formula, case, method, closest P-Sc approach [Å], closest P-Al approach [Å], Bader charge of the P solute [e], "Δδ_n (normal expansion, relative to clean GB) [Å]"
P substituting for Sc at the Σ3 (112)[1-10] symmetric tilt grain boundary in L12 Al3Sc, solute concentration per unit boundary area: 0.61 nm⁻², r²SCAN, 2.70, 2.74, -1.72, 0.01